First-principles data

Within HSE06+D3, ScLuTe2BrCl (space group Pmm2, no. 25) (+1.5% biaxial strain in the (001) plane) is found to have a mean atomic volume of 32.7 Å³ per atom.
CdPb3Te4 (space group Pmmm, no. 47) was studied in r2SCAN, where its calculated E_gap equals 0.00 eV.
Hg3MgS2Te2 (space group Pm, no. 6) was studied in PBEsol (remark: without LO-TO splitting), where its highest optical phonon frequency at Γ equals 342 cm^-1.
Within PBEsol, MgLi2SiTe4 (space group I-42m) (+1% uniaxial strain along [100]) (remark: without LO-TO splitting) is found to have a highest optical phonon frequency at Γ of 379 cm^-1.
Within MACE-MPA-0 (machine-learned potential), AuLa2Si (space group Pmmm, no. 47) (remark: doubtful: it relaxed to a cell whose proportions differ from the given one's by over 8%) is found to have a second-order elastic constant C44 of 19.28 GPa, an isotropic Poisson ratio (VRH) of 0.406, a polycrystalline longitudinal sound velocity of 3.159 km/s, a transverse elastic wave velocity in the polycrystal of 1.254 km/s and an elastic-constant Debye temperature TD of 142.1 K.
Within PBEsol, HgAu2GeS2Te2 (space group C2, no. 5) (remark: doubtful) is found to have an effective mass of electrons of 0.29 m_0.
Within LAK, Co2MoTa (space group Cmmm, no. 65) is found to have a mean atomic volume of 13.9 Å³ per atom.
B2 RuV (-2% biaxial strain in the (111) plane) was studied in PBEsol, where its electronic DOS in a window of about ±0.2 eV centered on the Fermi energy equals 1.534 states/eV per atom, its average Fermi velocity equals 3.140 10⁵ m/s, its energy difference ΔE with respect to the unstrained lattice equals 14.27 meV atom⁻¹ and its mean in-plane stress σ∥ (positive = tensile) equals -9.129 GPa.
GaLiGeSeS3 (space group P1, no. 1) was studied in r2SCAN+D3(BJ)-ATM (remark: doubtful: it includes the strain energy of another functional's geometry), where its ΔHf equals -0.87 eV atom⁻¹.
Within r2SCAN, Al2AuAgLa8 (space group I4/mmm, no. 139) is found to have a mean atomic volume of 30.0 Å³ per atom.
PbRhNb (space group F-43m, no. 216) (on the lattice of NbRhSn) was studied in revM06, where its calculated minimum direct band gap equals 3.071 eV.
ordered MgSe0.5Te0.5 (space group P3m1, no. 156) (-1.5% biaxial strain in the (0001) plane) was studied in B1WC, where its calculated E_gap equals 2.56 eV.